At the rev-vdW-DF2 level, loss of one Br atom from adsorbed SiBr2Cl to the surface, forming SiBrCl* and Br*, on Si-terminated NbSi2(10-12) (remark: this method missed its lab check) shows a forward barrier E_a,fwd, referenced to the adsorbed reactant of 0.16 eV. At the ωB97M(2)//PBE0-D3(BJ) level, the gas-phase reaction GeMe(NH2)3 → GeMe(NH2)2 + NH2 (remark: not checked against measurements) shows a bond dissociation enthalpy (BDE) at 298 K of 376.1 kJ/mol. At the DFT (r2SCAN) level, an O atom (bonded to 3 In; 3.18 Å from the defect) at interstitial H (charge -1; as a hydroxyl; nearest metals In at 2.6 Å, In at 2.6 Å, Ga at 2.7 Å, Ga at 2.8 Å and In at 2.8 Å) in amorphous InGaZnO4 of low density (5.24 g/cm³) (remark: such values missed their lab check; a learned potential made the glass; metals trap two of the electrons, and in HSE06 such forms are almost never as stable as charge +1) shows a NQCC C_Q for ¹⁷O of 5.20 MHz and an asymmetry η_Q of the quadrupole coupling tensor of 0.44. At the DFT (PBEsol) level, Ir(111) with Ta in a quarter of its top layer (remark: the added element's arrangement is assumed) shows a WF of 5.4 eV. According to hybrid DFT (HSE06), In-site Al (Al_In) in c-indium sesquioxide (charge +1, spin 1/2, on the In site with 6 O at a mean 2.19 Å, about C2 symmetry, nucleus: In with 6 O at 2.13 to 2.25 Å, 4.21 Å from the atom with the most spin, mean of 2 alike) has a NQCC of ¹¹⁵In of -103 MHz, an asymmetry of the EFG tensor of 0.39 and a N↑ − N↓ in the atom's Voronoi cell of 0.000 electrons. At the DFT (r2SCAN) level, Ca-substituted polar orthorhombic ZrO2 with Ca on 3.12% of cation sites and 1.56% of the O sites vacant to compensate it ((001)-oriented film, ε = -2% (biaxial), one Zr31CaO63 special quasirandom structure, monodomain, x1 along the long cell axis, x3 along P referenced to fluorite) (remark: not checked against measurements) shows a C44 of 85 GPa, a C55 of 87 GPa and a C66 of 127 GPa. At the r²SCAN+rVV10 level, tetragonal (P42/nmc) ZrO2 with Er on 6.25% of the cation sites and compensating vacancies on 1.56% of the O sites (clamped to the polar phase's (001) plane at -2% biaxial strain, in its own lowest orientation, one quasi-random Zr30Er2O63 cell) shows a density ρ of 6.406 g/cm^3 and an effective frequency of the polar phonons of 252 cm^-1. According to DFT (r2SCAN), Ni replacing Si at a (101) twin boundary in NiSi (MnP-type) (areal solute density 1.98 atoms/nm²) (remark: a lower structure may exist) has a smallest distance between two Ni atoms of 2.28 Å, a shortest Ni–Si interatomic distance of 2.29 Å, a Ni solute Bader net charge of -0.21 e and an increase in normal expansion over the pure, solute-free grain boundary of 0.02 Å. According to r²SCAN+rVV10, the ligand transfer F* + SiHCl(CH3)2 → Cl* + SiHF(CH3)2, which hands Cl to a top Zr atom (originally bonded to 6 F) on β-ZrF4 (-111) surface (1.80 nm^2 surface supercell) has a zero-point correction to the activation barrier from the adsorbed state of 0.00 eV, a ZPE correction to E_TS (referenced to separated reactants) of 0.03 eV, a zero-point correction to the adsorption energy before reaction of 0.03 eV and a zero-point energy correction to the reaction energy, from separated reactants to separated products of 0.00 eV. At the transition-state theory on r²SCAN+rVV10 level, the reaction [C5H4N]* + MoO2Cl2 → Cl* + [C5H4N]MoO2Cl* at a full inhibitor layer of pyridine (bound by pyridine → C5H4N* + ½ H2; 4.5 per nm²) on bare TiN(100) (1.78 nm² cell, gas at 10 Pa) (remark: not checked against measurements; from a constrained structure, not a true saddle; the adsorbed precursor is ionized, so this holds only at about one per cell; the product can fall back, so it assumes a further step that takes 1 s; the top may be a constrained point on the way into the layer; with estimated vibrations) shows a log10 of the net rate per site in s⁻¹ at 250 °C, ignoring competing reactions of -18.0, a log10 of the net rate per site in s⁻¹ at 400 °C, ignoring competing reactions of -17.1 and a log10 of the net rate per site in s⁻¹ at 550 °C, ignoring competing reactions of -16.6. At the ωB97X-D3(BJ) level, the gas-phase oxidative addition Rh(acac)(cod) + HCl → RhH(acac)(cod)Cl (acac: acetylacetonate, cod: 1,5-cyclooctadiene) (remark: a species has a lower, rearranged form) shows a Δ_rS(298 K, 1 bar) of -149.1 J/(mol K) and a ZPE correction to ΔH_rxn of 13.5 kJ/mol. At the unimolecular rate theory on r²SCAN-D4//PBE0-D3(BJ) level, gaseous CH4 (partial pressure 10 Pa in 100 Pa of N2) (remark: the same calculation in ωB97M-V missed its lab check on main-group rates) shows an upper-limit log10 k_tot (k_tot in s⁻¹), single-step unimolecular dissociation, all channels, 100 °C of -45.4, an upper-limit log10 k_tot (k_tot in s⁻¹), single-step unimolecular dissociation, all channels, 200 °C of -33.2, an upper-limit log10 k_tot (k_tot in s⁻¹), single-step unimolecular dissociation, all channels, 300 °C of -25.2 and an upper-limit log10 k_tot (k_tot in s⁻¹), single-step unimolecular dissociation, all channels, 400 °C of -19.6. At the DFT (r2SCAN) level, the Si-terminated fluorite NiSi2(111) / 4 atomic planes of bcc Ta(110) / Si-terminated fluorite NiSi2(111) junction (listed from the bottom up, matched at 5:8:5 surface cells, strained by up to 1.2%, each crystal's close-packed rows turned from the last one's by 25° then 25°, the two leads aligned) (remark: an idealized interface) shows a net QTAIM charge per unit area of the lower NiSi2 of -4.1 e/nm², an electrons lost per unit area by the Ta (Bader analysis, negative if gained) of 8.2 e/nm² and an areal net Bader charge of the upper NiSi2 of -4.1 e/nm². At the DFT (PBEsol) level, Cl at the asymmetric 60° grain boundary (-9 3 4)/(-5 -1 20) in C11b MoSi2 (minimum-energy arrangement found, solute density 3.32 atoms nm⁻²) (remark: not checked against measurements; the solute changed the boundary's structure; a lower structure may exist) shows a segregation energy averaged over the solute atoms (from the most favourable site in bulk MoSi2, negative for binding) of -7.23 eV. According to collision-limit rate theory on CCSD(T)//ωB97X-D3(BJ), the reaction of ZnCl2 with N2H4 to form Zn(NH2NH)Cl and HCl in the gas phase (remark: the same calculation in ωB97M-V missed its lab check on rates; no saddle was found, and the real rate may be far lower) has an upper bound on log10(k_∞/cm³ molecule⁻¹ s⁻¹) at 100 °C of -23.5, an upper bound on log10(k_∞/cm³ molecule⁻¹ s⁻¹) at 200 °C of -20.3, an upper bound on log10(k_∞/cm³ molecule⁻¹ s⁻¹) at 300 °C of -18.2 and an upper bound on log10(k_∞/cm³ molecule⁻¹ s⁻¹) at 400 °C of -16.7. At the r²SCAN+rVV10//rev-vdW-DF2 level, bond cleavage in MoO(NH2)Cl* yielding MoO(NH2)* and Cl* on the Mo/N-terminated (001) facet of β-phase Mo2N (remark: the same calculation in rev-vdW-DF2 missed its lab check) shows a forward barrier E_a,fwd, referenced to the adsorbed reactant of 0.06 eV. According to transition-state theory on rev-vdW-DF2//r²SCAN+rVV10, the reaction Hf(OtBu)4 → Hf(OtBu)3* + OtBu* (Hf(OtBu)4 = tetrakis(tert-butoxo)hafnium) at a full inhibitor layer of acetylacetone (enol) (bound by Hacac → C5H7O2* + ½ H2; 2.7 per nm²), less one molecule per cell, on clean Cu(111) (1.48 nm² supercell, gas pressure 10 Pa) (remark: not checked against measurements; a product has no bond to the surface, and might desorb; an unconfirmed saddle; includes a rearrangement of the surface; the inhibitors move aside, over an unknown barrier; with estimated vibrations) has a log10 of the net rate per site in s⁻¹ at 150 °C, ignoring competing reactions of -4.6, a log10 of the net rate per site in s⁻¹ at 250 °C, ignoring competing reactions of -4.6 and a log10 of the net rate per site in s⁻¹ at 350 °C, ignoring competing reactions of -4.5. At the DFT (LDA) level, Ca/Hf co-substituted wurtzite GaN with cation-site fractions of 16.7% Ca and 16.7% Hf ((0001) epitaxial film, -2% biaxial strain, alloy modeled by one Ga32Ca8Hf8N48 SQS) (remark: the same calculation in r2SCAN+rVV10 missed its lab check) shows an ε∞ (E ⊥ c) of 6.20 and an ε∞ (E ∥ c) of 6.38. At the r²SCAN+rVV10 level, AlMe2(OiPr) adsorbed on dried amorphous SiO2, with strained, exposed Si and 1.4 free OH per nm² (molecular adsorption, coverage 0.69 nm⁻²) (remark: this method missed its lab check; one small patch, and a learned potential made the glass; counts from the monomer, though the vapour can be largely dimers; the surface is metastable, as it has a lower form; at best metastable, as a reacted form is lower in r2SCAN+rVV10) shows an adsorption energy (negative if bound) of -2.39 eV. According to RPBE on r²SCAN+rVV10 geometries, a wurtzite GaN(0001) capacitor with short-circuited Pt(111) electrodes (film thickness 8 cation planes, face-centered cubic platinum strained in-plane to match the film, atomically sharp interfaces, single-domain state) (remark: the same calculation in r2SCAN+rVV10 missed its lab check; includes any change in the interface's bonding) has a Δφ_Bn on switching P from pointing toward the electrode to pointing away from it of -0.09 eV. According to r²SCAN+rVV10 with HSE06 band edges, As-site Mo (Mo_As) in monoclinic arsenic(III) selenide [P21/c] (4e Wyckoff site, 3 Se neighbours, mean distance 2.43 Å) (remark: a lower state may be missing; such peaks were too low in GaN) has a PL band maximum ħω_max for radiative capture of a CBM electron in charge state +1 of 1.04 eV. According to PBEsol ΔSCF on r²SCAN+rVV10 geometries, a surface O atom (bonded to 3 Hf, and to Hf of the adsorbate; 1.1 Å below the adsorbate-free surface's top heavy atom) beside the adsorbed product of the step O-Hf(C5H5)(NMe2)2* + O3 → O-Hf(C5H5)(NMe2)(NMeCH2-OOOH)* (earlier: HfCp(NMe2)3 binds at O-H and loses NMe2 as HNMe2) on hydroxylated m-HfO2(-111) slab with 2.3 singly coordinated and 2.3 bridge-bonded OH groups per nm² of surface (surface concentration Γ = 0.76 nm⁻²) (remark: its lab check passed, but had no case like this; the product may have lower forms) has an O 1s core ionization energy (relative to the vacuum level of the surface with no adsorbate, calibrated using one experimental peak) of 535.29 eV and an O 1s chemical shift referenced to the substrate's own O 1s line of -0.06 eV. At the PBE0-D3(BJ)//ωB97X-D3(BJ) level, the process e⁻ + TaCl2(NH2) → TaCl2 + NH2⁻ (dissociative attachment, gas phase) (remark: not checked against measurements; a ground state's spin is unsure) shows a thermochemical onset at 0 K of 3.79 eV. According to hybrid DFT (HSE06), Sr-doped m-ZrO2 (P21/c), 3.12 cat% Sr, with 1.56% compensating O vacancies (fully relaxed Zr31SrO63 supercell, one special quasi-random structure) (remark: not checked against measurements) has a one third of the trace of the optical dielectric tensor of 4.46. According to DFT (r2SCAN), 4H-Ag [P63/mmc] (remark: not checked against measurements) has a squared Drude plasma frequency (ħω_p)² along a of 83.6 eV² and a (ħω_p,c)² of 85.0 eV². According to r²SCAN+rVV10, the etch step CH2F2(g) → CH2F (on 1 N) + F (on 1 Ga) (CH2F2 breaking its C-F bond) on pristine GaN(10-10) (supercell cross-section 0.99 nm²) (remark: charges from the smooth valence density) has a combined Bader charge at the saddle point of the atoms originally in the gas phase of -0.18 e and a combined Bader charge of the atoms originally in the gas phase, with the products still adsorbed of -0.42 e. At the LAK on r²SCAN geometries level, a Ga atom (bonded to 4 O at 1.85 to 1.87 Å) in a-InGaZnO (In:Ga:Zn = 1:1:2) (melt-quench model no. 3, without defects) (remark: such values missed their lab check; a learned potential made the glass) shows a ⁷¹Ga quadrupole coupling constant (C_Q) of -6.9 MHz. According to ωB97X-D3(BJ), gaseous BH(OMe)⁺ (singlet, cation of: hydrido(methoxo)boron) has a centre-to-ligand B–H distance of 1.173 Å, a r(B-O) of 1.212 Å and a θ(H–B–O) of 180 deg. At the rev-vdW-DF2 level, SiH2OCH(CH2N(CH3)2)(CH3) on NiSi2(111) with Si termination shows a nearest-neighbour N_ads–Si_surf distance of 2.17 Å, a minimum Si(ads)-Si(surf) bond distance of 2.35 Å, an intramolecular C–C bond length of the adsorbed species of 1.52 Å, a longest intra-adsorbate C-N bond length of 1.50 Å, an intra-adsorbate C–O bond length of 1.43 Å and an intra-adsorbate O–Si bond length of 1.68 Å. According to r²SCAN ΔSCF, C on Al's site next to F on O's site in alpha-Al2O3 [R-3c] (charge +2, atom: F with 3 Al at 1.85 to 2.13 Å, part of the defect) (remark: such values missed their lab check, which had only other elements) has a F 1s XPS chemical shift vs. F on the O site (q = +1) of -0.09 eV, an initial-state contribution to the F 1s core-level shift relative to substitutional F on the O site in charge state +1 of -0.30 eV and a final-state relaxation contribution to the F 1s BE shift (reference: F on the O sublattice at charge +1) of 0.21 eV. According to r²SCAN+rVV10 with HSE06 band edges, Zn-site W (W_Zn) in cubic zinc telluride (under the most favourable growth conditions for the dopant, Δμ_W = 0 eV and Δμ_Zn = -0.9 eV relative to the elemental phases) (remark: not checked against measurements) has a formation energy E_f of the defect with charge +3 for a Fermi level at the top of the valence band of 2.55 eV, a formation energy E_f of the defect with charge +2 for a Fermi level at the top of the valence band of 2.00 eV, a formation energy E_f of the defect with charge +1 for a Fermi level at the top of the valence band of 2.63 eV, a formation energy E_f of the defect with charge 0 for a Fermi level at the top of the valence band of 3.90 eV, a formation energy E_f of the defect with charge -1 for a Fermi level at the top of the valence band of 5.76 eV and a formation energy E_f of the defect with charge -2 for a Fermi level at the top of the valence band of 8.06 eV. At the harmonic transition-state theory on rev-vdW-DF2 level, the dissociation of adsorbed CF2 into adsorbed CF and F on Ru(0001) (remark: this method missed its lab check on barriers) shows a log10 of the forward rate coefficient in s⁻¹ at 200 °C of 12.0, a log10 of the forward rate coefficient in s⁻¹ at 300 °C of 12.1, a log10 of the forward rate coefficient in s⁻¹ at 400 °C of 12.2 and a log10 of the backward rate constant in site⁻¹ s⁻¹ at 300 °C and unit coverages of 0.4.